Simulation summary

According to rev-vdW-DF2, WZrS2 (space group #25) (-3% uniaxial strain along [010]) has a density of states within about 0.2 eV of the Fermi level of 0.501 states/eV per atom, a mean Fermi velocity of 4.835 10⁵ m/s and a uniaxial stress, positive in tension of -7.602 GPa.
At the PET-OMat-S+D3(BJ) (machine-learned potential) level, Al2AsSb (space group R3m) (+0.5% biaxial strain in the (0001) plane) shows a volume of 26 Å³ per atom.
According to r2SCAN meta-GGA, FeNi3 (space group #166) (-3.6% uniaxial strain along [0001]) has a net moment of 1.2 μB per atom. In experiments on unstrained FeNi3 (Cu3Au type, Pm-3m), the saturation moment per atom is 1.2 μB (0 K, ordered state).
According to DFT (PBE), W2Ni2CS (space group Pmn21) has a volume of 12 Å³ per atom.
According to PBE+D3(BJ), ReMo2WS8 (space group #25) (+1.5% uniaxial strain along [001]) has an energy relative to the unstrained cell of 2.155 meV/atom and a uniaxial stress, positive in tension of 2.676 GPa.
At the MACE-MPA-0 (machine-learned potential) level, AlScBi2O6 (space group #123) (remark: without LO-TO splitting) shows a top optical phonon of 731 cm⁻¹.
At the SevenNet-l3i5 (machine-learned potential) level, TaNb2TiO8 (space group #6) shows a shear modulus (Hill average) of 72.33 GPa, a Young's modulus (Hill average) of 192.4 GPa, a Poisson's ratio (Hill average) of 0.330, a longitudinal speed of sound in a polycrystal of 6.726 km/s, a transverse speed of sound in a polycrystal of 3.386 km/s and an elastic Debye temperature of 495.1 K.
According to RPBE, a free-standing 2D crystal of PtHfS4 (+0.5% biaxial strain in its plane) has a theoretical smallest direct gap of 1.217 eV.
At the r2SCAN meta-GGA level, InCu2Ag (space group #166) (at 4.5 GPa) shows a volume of 15 Å³ per atom.
At the DFT-LDA level, AlSb (-4.5% biaxial strain in the (001) plane) shows a lowest optical phonon at the zone centre (negative if imaginary) of 326.6 cm⁻¹, a mean electronic relative permittivity of 11.75 and a long-wavelength refractive index (mean over directions) of 3.428. Experiment gives unstrained AlSb (F-43m) an electronic permittivity of 10.2 (optical dielectric constant). Experiment gives unstrained AlSb (zincblende, F-43m) a refractive index of 3.4 (300 K).
According to r2SCAN meta-GGA, NbHfCN (space group #123) has a density of states within about 0.2 eV of the Fermi level of 0.335 states/eV per atom and a mean Fermi velocity of 8.356 10⁵ m/s.
According to rev-vdW-DF2, WMo3O8 (space group P-6m2) (-2% uniaxial strain along [1-100]) has a mean transverse strain of 0.531 %.
At the WC level, wurtzite ZnS (space group #186) (-1.6% biaxial strain in the (0001) plane) shows an energy relative to the unstrained cell of 4.418 meV/atom and a mean in-plane stress, positive in tension of -2.461 GPa.
According to PET-OMat-S (machine-learned potential), HfZrN (space group Cmmm) (remark: without LO-TO splitting) has a top optical phonon of 503 cm⁻¹.
At the DFT (PBEsol) level, GaIn2N2Sb (space group #156) shows a density of states within about 0.4 eV of the Fermi level of 0.228 states/eV per atom.
According to GFN1-xTB (tight binding), Si2CGe (space group #160) (-0.8% biaxial strain in the (0001) plane) has a volume of 16 Å³ per atom.
According to CHGNet 0.3.0 (machine-learned potential), ordered InP0.5As0.5 (space group #8) (+0.8% biaxial strain in the (001) plane) has a volume of 28 Å³ per atom.
At the DFT (PBE) level, AlGa2ScO6 (space group #8) (at 3 GPa) shows a lattice constant a of 11.03 Å, a lattice constant b of 3.026 Å, a lattice constant c of 6.502 Å, a density of 4.890 g/cm³ and a mean distance to the nearest neighbour of 1.907 Å.
According to DFT (PBEsol), In2CS (space group #156) (-1% biaxial strain in the (0001) plane) has a volume of 20 Å³ per atom.
According to DFT (PBE), CaTa2O6 (space group P42/mnm) (remark: doubtful: it includes the strain energy of another functional's geometry) has an energy of formation of -2.9 eV per atom.
According to rVV10, Mo3CrO12 (space group #6) (-1% uniaxial strain along [010]) has a volume of 13 Å³ per atom.
According to DFT-LDA, GaSc2N3 (space group #71) (+3.6% uniaxial strain along [100]) has an energy relative to the unstrained cell of 16.31 meV/atom and a uniaxial stress, positive in tension of 13.48 GPa.
According to DFT (PBE), PdPtCo2O4 (space group P2/m) (+2.25% biaxial strain in the (010) plane, other dimensions held) has a density of states within about 0.2 eV of the Fermi level of 0.244 states/eV per atom, an energy relative to the unstrained cell of 17.38 meV/atom and a mean in-plane stress, positive in tension of 11.39 GPa.
At the DFT (PBEsol) level, ordered Cd0.5Zn0.5Te (space group #156) (at 1.5 GPa) shows a mean electron mass of 0.08 electron masses.